Computed values

Crystal & Space group & Functional & Aggregate shear-wave velocity V_S [km/s] & Debye temperature (elastic) [K] \\
\hline
AuCa2CuSn2Zn4 & No. 38 & PET-OMAD-S (machine-learned potential) & 1.654 & 204.1 \\